Simulation summary

With GGA-PBEsol, we obtain for trigonal NbSi$_{4}$C$_{5}$ [P3m1, trigonal] a lowest zone-center optical phonon frequency (negative if imaginary) of 33.82 1/cm.
With HSE06 hybrid DFT, we obtain for rhombohedral MnMo$_{3}$S$_{8}$ [R$\bar{3}$m, rhombohedral] a net magnetization of 0.15 μB per atom.
Calculations on tetragonal Cu$_{2}$MgGeSe$_{4}$ [I$\bar{4}$, tetragonal] with SevenNet-l3i5 (machine-learned potential) yield a compression modulus of 58 GPa.
With GGA-PBEsol, we obtain for NiAs-type IrSb (+3.6% uniaxial strain along [1-100]) a density of states within about 0.2 eV of the Fermi energy of 0.496 states/eV per atom, a mean Fermi velocity ⟨v$_{F}$⟩ of 7.210 10⁵ m/s, an energy relative to the unstrained structure of 9.351 meV per atom and a uniaxial tensile stress (negative in compression) of 4.559 GPa.
With HSE06 hybrid DFT, we obtain for Fr2NbSeBr5 [I4mm] (remark: doubtful) a directional harmonic mean hole mass ⟨1/m$_{h}$*⟩⁻¹ of 1.994 m_0.
With HSE06 hybrid DFT, we obtain for CuInSiSe4 [I-4] (on the lattice of CuGaSiSe4) a computed minimum direct band gap of 2.309 eV.
With Tersoff (force field), we obtain for 15R-SiC (+1.6% uniaxial strain along [11-20], other dimensions held) an energy relative to the unstrained structure of 3.940 meV per atom and a uniaxial tensile stress (negative in compression) of 7.559 GPa.
With HSE06 hybrid DFT, we obtain for B20 CrGe [P2$_{1}$3, cubic] a net magnetization of 1.74 μB per atom.
With r2SCAN meta-GGA, we obtain for hexagonal Hf$_{3}$Co$_{2}$In$_{3}$ [P$\bar{6}$2m, hexagonal] (remark: without LO-TO splitting) a highest phonon wavenumber at q = 0 (without LO–TO splitting) of 211 1/cm.
Calculations on GaAl3As2P2 [P3m1] with PET-MAD-S 1.6 (machine-learned potential) yield a V/N of 21.7 A^3/atom.
With r2SCAN meta-GGA, we obtain for trigonal Al$_{2}$BAs$_{3}$ [P3m1, trigonal] (at 1.5 GPa) a computed minimum direct band gap of 0.761 eV.
With r2SCAN+D3(BJ)-ATM, we obtain for In5P2As2Sb [Cm] (+0.8% uniaxial strain along [100]) an energy relative to the unstrained structure of 0.523 meV per atom and a uniaxial tensile stress (negative in compression) of 0.742 GPa.
With GGA-PBEsol, we obtain for hexagonal ZrNiSi [P6$_{3}$mc, hexagonal] a basal-plane ρλ of 39.56 10⁻¹⁶ Ω m², a ρ × λ parallel to the c axis of 46.84 10⁻¹⁶ Ω m², a Poisson's ratio (Voigt–Reuss–Hill average) of 0.256, a longitudinal wave velocity of the polycrystalline aggregate of 6.725 km s⁻¹, a transverse wave speed c$_{T}$ in a polycrystalline solid of 3.849 km s⁻¹ and a Debye temperature from elastic constants of 517.2 K.
Calculations on triclinic ordered Ba$_{0.5}$Sr$_{0.5}$Al$_{2}$O$_{4}$ [P1, triclinic] with MS0 yield an electron effective mass of 0.44 m_0.
Calculations on orthorhombic ordered AlP$_{0.5}$As$_{0.25}$Sb$_{0.25}$ [Pmm2, orthorhombic] (at 2 GPa) with r2SCAN meta-GGA yield an a-axis length of 3.993 Å, a lattice parameter b of 7.998 Å, a lattice parameter c of 5.643 Å, a ρ of 3.377 g/cc, a mean nearest-neighbor separation of 2.416 Å and a shortest As nearest-neighbour distance of 2.418 Å.
Calculations on Mg2HgSeTe2 [Cm] (on the lattice of Cd2HgSeTe2) with GGA-PBEsol yield a lowest zone-center optical phonon frequency (negative if imaginary) of 34.19 1/cm.
With PET-OMat-S (machine-learned potential), we obtain for hexagonal Ta$_{2}$RuN [P$\bar{6}$m2, hexagonal] a compression modulus of 258 GPa.
With r2SCAN meta-GGA, we obtain for cubic Ta$_{2}$WCu [Fm$\bar{3}$m, cubic] a ρ of 15.72 g/cc, a mean nearest-neighbor separation of 2.755 Å, an a-axis length of 6.361 Å and an average distance from the Cu site to its 8 nearest neighbors of 2.755 Å.
Calculations on MgPbSeS [P1] with r2SCAN meta-GGA yield a computed minimum direct band gap of 2.254 eV.
Calculations on AuAlTe2 [I-42d] with r2SCAN meta-GGA yield a ρ of 6.627 g/cc, a mean nearest-neighbor separation of 2.668 Å, an a-axis length of 6.264 Å, a lattice parameter c of 12.24 Å and an average distance from the Al site to its 4 nearest neighbors of 2.643 Å.
With SCAN, we obtain for ScPtCuIn [F-43m] a V/N of 16.6 A^3/atom.
As measured, unstrained BiNbO4 (phase not stated) has a band gap of 2.6 eV. Calculations on orthorhombic BiNbO$_{4}$ [Cmc2$_{1}$, orthorhombic] (+2% biaxial strain in the (001) plane) with PBEsol0 yield a computed band gap E$_{g}$ of 4.20 eV.
With PBEsol+D3(BJ), we obtain for monoclinic ordered AuInTe$_{0.5}$Se$_{1.5}$ [C2, monoclinic] an electron effective mass of 0.21 m_0.
With rVV10, we obtain for Ti2S2SeTe [P3m1] a formation energy from the elements of -1.14 eV/atom.
With GGA-PBEsol, we obtain for orthorhombic La$_{2}$Si$_{3}$ [Imm2, orthorhombic] (remark: doubtful) an electrical resistivity at 300 K of 74.8 micro-ohm cm.
Calculations on ScTiIrGa [P4mm] with OFR2 yield a density of states within about 0.2 eV of the Fermi energy of 0.880 states/eV per atom and a mean Fermi velocity ⟨v$_{F}$⟩ of 2.351 10⁵ m/s.
Calculations on tetragonal LiAg$_{2}$SO$_{4}$F [P$\bar{4}$2m, tetragonal] with TPSS yield a V/N of 13.1 A^3/atom.
With MACE-MPA-0 (machine-learned potential), we obtain for AlAgCu2 [P4mm] (remark: without LO-TO splitting) a highest phonon wavenumber at q = 0 (without LO–TO splitting) of 258 1/cm.
Calculations on tetragonal ordered Hf$_{0.25}$Zr$_{0.75}$VN [I4mm, tetragonal] with GGA-PBEsol yield a density of states within about 0.4 eV of the Fermi energy of 0.467 states/eV per atom, a modulus of rigidity (Hill average) of 141.7 GPa, an E$_{Hill}$ of 354.4 GPa, an elastic constant C$_{11}$ of 482.2 GPa, an elastic constant C$_{12}$ of 100.9 GPa and an elastic constant C$_{13}$ of 127.6 GPa.
With OFR2, we obtain for tetragonal Co$_{2}$Pt$_{2}$IrAl [P4mm, tetragonal] (on the lattice of Co2Pt2NiAl) a density of states within about 0.2 eV of the Fermi energy of 0.924 states/eV per atom, a spin polarization around the Fermi energy of -33.69 % and a largest single-site spin moment (m$_{max}$) of 1.831 Bohr magnetons.
With r2SCAN meta-GGA, we obtain for cubic CaF$_{2}$ [Fm$\bar{3}$m, cubic] (+3.38% shear strain between [001] and [110]) a mean nearest-neighbor separation of 2.329 Å, a shortest F nearest-neighbour distance of 2.329 Å and a largest F–ligand distance in the first coordination shell of 2.383 Å.
With PBEsol+D3, we obtain for cubic LaAg$_{5}$ [F$\bar{4}$3m, cubic] a density of states within about 0.2 eV of the Fermi energy of 0.513 states/eV per atom.